First-principles data

Ti2VO4 [C2/m] by r2SCAN+U -> calculated min. direct gap 1.33 eV
BiSiTe3 [P-31m, #162] by r2SCAN+rVV10 -> K_0 23 GPa